[r2SCAN] InSb (F-43m) at a substitutional Bi doping level of 2.3×10²⁰ cm⁻³ (Sb-site dopant fraction x = 1.56%), neutral dopant in a periodic supercell, lattice parameters fixed at undoped r2SCAN+rVV10 values, -43m site symmetry (remark: not checked against measurements): mean Bi nearest-neighbour bond length = 2.880 Å, Bi displacement from the substitutional site = 0.00 Å, mean undoped-host bond length at the substitution site = 2.824 Å